Calculated properties

r2SCAN with HSE06 band edges predicts that interstitial O in Bi6SeO12 (R-3) (remark: further charges may be stable) has a transition level ε(+2/0) measured from the VBM of 0.76 eV, a transition level ε(+2/0) measured down from the CBM of 2.27 eV, a transition level ε(0/−1) measured from the VBM of 1.13 eV, a transition level ε(0/−1) measured down from the CBM of 1.89 eV, a transition level ε(−1/−2) measured from the VBM of 1.97 eV and a transition level ε(−1/−2) measured down from the CBM of 1.05 eV. r2SCAN+rVV10 with HSE06 band edges predicts that the C(P) defect in monoclinic Sr5P8 (C2/m) (site 4i at 0.29 0 0.74) has a transition level ε(+2/+1) measured from the VBM of 0.06 eV, a transition level ε(+2/+1) measured down from the CBM of 1.80 eV, a transition level ε(+1/0) measured from the VBM of 0.48 eV, a transition level ε(+1/0) measured down from the CBM of 1.39 eV, a transition level ε(0/−1) measured from the VBM of 0.61 eV and a transition level ε(0/−1) measured down from the CBM of 1.26 eV. hybrid DFT (HSE06) gives the v(Zn) defect in 8H-ZnS (site 2b at 1/3 2/3 0.12) a transition level ε(+2/0) measured from the VBM of 0.60 eV, a transition level ε(+2/0) measured down from the CBM of 2.79 eV, a transition level ε(0/−1) measured from the VBM of 1.00 eV, a transition level ε(0/−1) measured down from the CBM of 2.38 eV, a transition level ε(−1/−2) measured from the VBM of 1.07 eV and a transition level ε(−1/−2) measured down from the CBM of 2.32 eV. PBE0 predicts that Cl(O)-Cu(Zn) in ZnO has a transition level ε(+1/0) measured from the VBM of 2.43 eV.